Simulation summary

According to DFT-LDA, LiO (space group P-62m) (+2% uniaxial strain along [1-100]) has a ΔE vs. the undeformed cell of 1.471 meV per atom and an axial stress under uniaxial loading (tensile positive) of 3.229 GPa.
At the DFT (PBEsol) level, ScZn2NiB (space group P4/mmm) shows an electronic density of states near the Fermi level (within about 0.2 eV) of 0.396 states/eV per atom, an arithmetic mean of the Voigt and Reuss shear moduli of 33.11 GPa, an E$_{VRH}$ of 91.49 GPa, a C$_{11}$ of 257.3 GPa, a C$_{12}$ of 44.98 GPa and a C$_{13}$ of 73.75 GPa.
According to WC, WFe2Ni (space group P4/mmm) (at 7.5 GPa) has a net magnetic moment μ of 0.41 μ_B/atom.
According to r2SCAN meta-GGA, LaIrPoO$_{6}$ (space group P312) has a volume per atom of 14.7 Å³ per atom.
At the mBEEF level, CsInBr2 (space group R-3m) (+2.25% biaxial strain in the (0001) plane) shows a volume per atom of 45.0 Å³ per atom.
According to N12, LiCaIrH$_{6}$ (space group F-43m) has a volume per atom of 9.2 Å³ per atom.
According to DFT (PBEsol), ScGa$_{2}$Cu$_{3}$O$_{6}$ (space group C2/m) (remark: doubtful: it relaxed to a cell whose proportions differ from the given one's by over 8%) has a volume per atom of 11.5 Å³ per atom.
According to DFT (PBEsol), Ba$_{2}$ZnO$_{2}$Cl$_{2}$ (space group C2/m) has a calculated band gap of 3.94 eV.
According to r2SCAN meta-GGA, Ta$_{2}$Ti$_{3}$Ni (space group R-3m) has a ρ$_{0λ}$ along c of 12.57 10⁻¹⁶ Ω m².
At the HSE06 hybrid DFT level, MgSc2ZrN4 (space group I-42m) (remark: without LO-TO splitting) shows an ω$_{max}$(Γ) of 708 cm^-1.
At the HSEsol level, LaScPt2Zn (space group I-4m2) (+3% biaxial strain in the (001) plane) shows an electronic density of states near the Fermi level (within about 0.2 eV) of 0.541 states/eV per atom, a ΔE vs. the undeformed cell of 15.06 meV per atom and a mean in-plane stress (negative in compression) of 3.627 GPa.
At the WC level, Ba$_{2}$AlNbO$_{6}$ (space group Fm-3m) (+3% uniaxial strain along [111], other dimensions held) shows a calculated band gap of 2.93 eV.
According to HSE06 hybrid DFT, MgIn$_{2}$GeN$_{4}$ (space group I-42m) (-1.5% biaxial strain in the (100) plane) has a volume per atom of 13.3 Å³ per atom.
At the PBEsol+SOC level, Y$_{4}$Au$_{3}$Li (space group P4/mmm) shows an electronic density of states near the Fermi level (within about 0.2 eV) of 0.673 states/eV per atom.
At the r2SCAN meta-GGA level, Ba$_{2}$InO$_{3}$F (space group P4/nmm) (+2% biaxial strain in the (001) plane, other dimensions held) shows a ΔE vs. the undeformed cell of 9.084 meV per atom and a mean in-plane stress (negative in compression) of 3.978 GPa.
At the PET-OMat-S (machine-learned potential) level, NiCo2Sn2 (space group P3m1) shows a formation enthalpy of -0.02 eV atom⁻¹.
At the DFT-LDA level, Cs$_{2}$LaBiS$_{4}$ (space group P2/m) shows a calculated direct band gap of 2.054 eV.
At the r2SCAN meta-GGA level, Li$_{3}$TlI$_{4}$ (space group Cmmm) shows a m$_{h}$* (harmonic average over directions) of 0.799 mₑ and a highest zone-center phonon frequency of the computed cell of 236.9 cm^-1.
According to MS-B86bl, Sr$_{2}$ZrMnO$_{6}$ (space group Fm-3m) (remark: not the ground state) has a formation enthalpy of -2.76 eV atom⁻¹.
At the r2SCAN meta-GGA level, Sr$_{2}$ZnPBi (space group P2$_{1}$/m) (remark: without LO-TO splitting) shows an ω$_{max}$(Γ) of 365 cm^-1.
At the DFT-LDA level, Pb$_{2}$Zn$_{4}$S$_{5}$Se (space group R3m) shows an electron effective mass of 0.74 mₑ.
According to DFT (PBEsol), Ca$_{2}$HfVN$_{4}$ (space group P2/m) has a Debye temperature derived from elastic moduli of 676.0 K.
At the PBEsol+DMFT level, HfTiAl$_{2}$ (space group P4/mmm) (+4.5% shear strain between [001] and [110]) shows a highest long-lived on-site d-electron moment in the paramagnetic (PM) phase of 0.303 Bohr magnetons, a largest instantaneous d-shell moment m$_{inst}$ of 1.642 Bohr magnetons and a m*/m$_{band}$ of 1.185.
At the MS1 level, HfTaNbAu (space group I4/mmm) shows a formation enthalpy of -0.25 eV atom⁻¹.
According to DFT (PBEsol), Na$_{6}$OTe$_{2}$ (space group Fm-3m) has a formation enthalpy of -0.96 eV atom⁻¹.
According to HISS, Ti$_{2}$Zn (space group P6$_{3}$/mmc) (remark: doubtful: a missing or small moment may come from starting with too little spin, or none) has a lowest optical phonon frequency at Γ (imaginary shown as negative) of -359.5 cm^-1.
At the DFT (PBEsol) level, WPtRh (space group P4/nmm) (on the lattice of WPtCu) shows a lowest optical phonon frequency at Γ (imaginary shown as negative) of 58.87 cm^-1.
According to PET-MAD-S 1.6 (machine-learned potential), Ta$_{4}$W$_{2}$Ti$_{3}$ (space group P-3m1) (remark: without LO-TO splitting) has an ω$_{max}$(Γ) of 211 cm^-1.
At the WC level, HfTiCu (space group I4mm) shows a volume per atom of 16.4 Å³ per atom.
At the PET-OMat-S (machine-learned potential) level, In$_{2}$AlAsSb$_{2}$ (space group P3m1) shows a volume per atom of 32.0 Å³ per atom.
At the HSE06 hybrid DFT level, SrMnSn (space group P4/nmm) (remark: not the ground state) shows a calculated band gap of 0.00 eV.
At the SevenNet-l3i5 (machine-learned potential) level, CoPtF6 (space group R-3) (-1.6% biaxial strain in the (10-10) plane) shows a lowest optical phonon frequency at Γ (imaginary shown as negative) of 110.5 cm^-1.